{"formula": "rhombohedral MnPbZnMgO6", "sg": "R3", "xc": "r2SCAN+rVV10", "net moment [μB per atom]": 0.30}
{"formula": "PrMnTiSn2", "sg": "I-4m2", "xc": "PBEsol+SOC", "remark": "doubtful", "net moment [μB per atom]": 0.80}